Computed values

zinc-blende ZnS, complex of sodium at the zinc position and a sulfur vacancy, lowest-energy configuration for each charge state | HSE06 hybrid DFT (remark: not checked against measurements) | relaxation volume (charge state +1, electron reservoir at the VBM): 19.9 Å3 | V_rel (q = +1, E_F = CBM): 30.1 Å3 | biaxial strain coefficient of the formation energy ((001) plane, tensile strain positive) in charge state +1, Fermi energy at the valence-band maximum: -77 meV/% | strain derivative of the defect formation energy for uniaxial stress along [110] (tensile strain positive), charge state +1, E_F at the VBM, minimum over defect orientations: -48 meV/% | strain coefficient of the formation energy (tension positive) for uniaxial loading along [110] with free lateral relaxation, most positive over orientations, charge +1, Fermi level at E_V: -30 meV/%
HfN (space group Fm-3m), interstitial C, most stable site, C takes a site of N and pushes that atom out, C next to 6 Hf and 1 N, host N displaced off the lattice sites | r2SCAN meta-GGA (remark: rough, from a coarse k-mesh) | relaxation volume ΔV_rel: 14.4 Å3